PBEsol run on Ag3CdHg2P3S12 (C2) finished: energy of mixing from AgHgPS4 and AgCdPS4 in the I-4 structure = -0.070 meV/atom